Simulation summary

| Compound | Symmetry | System | Method | Remark | Formation energy per atom [eV/atom] |
|---|---|---|---|---|---|
| Pt₃La | Pm3̄m | - | PET-OMAD-S (machine-learned potential) | - | -0.69 |
| ordered Ga₀.₅Al₀.₅Sb | P4̄m2 | P4̄m2 ordered phase, 22% dissimilar pairs | LDA | doubtful: it includes the strain energy of another functional's geometry | -0.14 |
| C9H14Cl6N2O4 | P21 | - | HSE06+D3(BJ) | doubtful: it includes the strain energy of another functional's geometry | -0.44 |
| AuTa₅ | C2/m | - | HSE06 | doubtful: it includes the strain energy of another functional's geometry | -0.07 |